First-principles data

crystal	symmetry	case	functional	remark	result
bare GaN(10-10)	-	surface Ga atom (bonded to 3 N, and to O of the adsorbate; 0.1 Å above the adsorbate-free surface's top heavy atom) beside reacted EtOH (split into C2H5O (on Ga) and H (on N)), coverage 1.01 per nm²	PBEsol ΔSCF on r2SCAN+rVV10 geometries	its lab check passed, but had no case like this; other products may be lower	core-level Ga 2p3/2 binding-energy shift (relative to the substrate's own line) 0.16 eV
adsorbed HfCl4 on bare Pd(111)	-	adsorbed without dissociation, 0.95/nm²	RPA@PBEsol//r2SCAN+rVV10	not checked against measurements	adsorption energy (negative if bound) -1.77 eV
Cu	Fm-3m	Ru-C pair (Ru on Cu's site and interstitial C), 108-site supercell	r2SCAN meta-GGA	-	Ru-C distance (in the most stable configuration found) 1.84 Å
methylated amorphous SiO2 (a model of SiOCH), with 2.8 Si-CH3 and 1.4 OH per nm², carrying the product of O-H* + Ru(cymene)(chd) → O-Ru(cymene)(chd·H)*	-	reaction Ru(cymene)(chd·H)* + H2 → RuH(cymene)(chd·H)* + H* (with that H on an atom that held the fragment), 1.45 nm² surface unit cell, gas-phase pressure of 10 Pa	transition-state theory on r2SCAN+rVV10	not checked against measurements; a by-product's leaving isn't counted; a lower path may exist; a product has no bond to the surface, and might desorb; one patch of a glass that a learned potential made; other bonds change too; the product can fall back, so it assumes a further step that takes 1 s; the slab may have a lower form; with estimated vibrations	log10 of the net rate per site in s⁻¹, ignoring competing reactions (150 °C) -9.4; log10 of the net rate per site in s⁻¹, ignoring competing reactions (250 °C) -6.9; log10 of the net rate per site in s⁻¹, ignoring competing reactions (350 °C) -6.4; log10 of the net rate per site in s⁻¹, ignoring competing reactions (450 °C) -6.9
Fe	Im-3m	H_i defect, FM order, P_H2 = 1 bar, formation of compound phases not considered	RPBE	-	log10 of the solubility in H atoms per host atom (100 °C) -7.2; log10 of the solubility in H atoms per host atom (400 °C) -5.2; log10 of the solubility in H atoms per host atom (800 °C) -4.3
gas-phase DEA reaction HfCl2 + e⁻ → HfCl⁻ + Cl	-	-	PBE0-D3(BJ)//ωB97X-D3(BJ)	not checked against measurements	thermochemical threshold energy at 0 K 4.74 eV
reaction MoCp(CO)2(NO)* → MoCp(CO)2* + NO* on Mo(110)	-	-	harmonic transition-state theory on optB88-vdW//rev-vdW-DF2	the same calculation in rev-vdW-DF2 missed its lab check on barriers; an earlier saddle may be higher; it probably has a faster way to split	log10 of the forward rate constant in s⁻¹ (200 °C) 7.2; log10 of the forward rate constant in s⁻¹ (300 °C) 8.2; log10 of the forward rate constant in s⁻¹ (400 °C) 8.9; log10 of the backward rate constant in s⁻¹ (300 °C, per site at unit coverages) 3.9; log10 of the reaction probability per collision from the gas (300 °C) 0.0
H-transfer step from adsorbed CH2CHCCH to the Ru(10-15) surface, CH2CHCCH* → CH2CHCC* + H*	-	-	harmonic transition-state theory on r2SCAN+rVV10//rev-vdW-DF2	the same calculation in rev-vdW-DF2 missed its lab check on barriers	log10 of the forward rate constant in s⁻¹ (200 °C) 12.0; log10 of the forward rate constant in s⁻¹ (300 °C) 12.2; log10 of the forward rate constant in s⁻¹ (400 °C) 12.4; log10 of the backward rate constant in s⁻¹ (300 °C, per site at unit coverages) 6.6; log10 of the reaction probability per collision from the gas (300 °C) 0.0
bare TiN(100)	-	reaction Mo(PhEt)2 → Mo(PhEt)* + PhEt* (Mo(PhEt)2 = bis(ethylbenzene)molybdenum) at a full inhibitor layer of pyridine (bound by pyridine → C5H4N* + ½ H2; 4.5 per nm²), less one molecule per cell,, 1.78 nm² cell, gas at 10 Pa	transition-state theory on r2SCAN+rVV10	not checked against measurements; from a constrained structure, not a true saddle; with estimated vibrations	log10 of the prefactor of the reaction from the adsorbed state in s⁻¹ (250 °C) 12.8; log10 of the rate constant of the reaction from the adsorbed state in s⁻¹ (250 °C) -36.9
diamond cubic Si	Fd-3m	Au_i defect, charge 0, spin 1/2, about Td symmetry, nucleus: Si with 4 Si at 2.34 to 2.44 Å and 1 Au at 2.49 Å, 2.49 Å from the atom with the most spin, mean of 4 alike	DD-PBE0 on HSE06 geometries	this charge is never the stable one; probably depends on the cell's size	net spin on the atom (in its Voronoi cell) 0.022 electrons
amorphous In-Ga-Zn oxide (In:Ga:Zn = 3:1:1)	-	O atom (bonded to 1 In, 1 Ga and 2 Zn; 3.44 Å from the defect) at an O vacancy (charge 0; the missing O was bonded to 2 In and 1 Zn; nearest metals In at 1.3 Å, In at 2.2 Å, Zn at 2.8 Å, Ga at 3.2 Å and In at 3.5 Å)	r2SCAN meta-GGA	such values missed their lab check; a learned potential made the glass; includes a lasting rearrangement of the glass; the sign means little, as η is near 1	quadrupole coupling C_Q of ¹⁷O 2.14 MHz; field-gradient asymmetry η 0.96
reaction Ti(Cp)* + H* → Ti* + CpH* on Si-terminated C54-TiSi2(111)	-	-	rev-vdW-DF2	this method puts whole depositions too far uphill	reaction energy (each species adsorbed separately) 2.13 eV